{"compound": "Co₂PdSe₄", "space_group": "C2/m", "method": "SCAN", "remark": "doubtful: it includes the strain energy of another functional's geometry", "mixing energy relative to Pd₃Se₄ and Co₃Se₄ in the C2/m structure [meV/atom]": 6.662}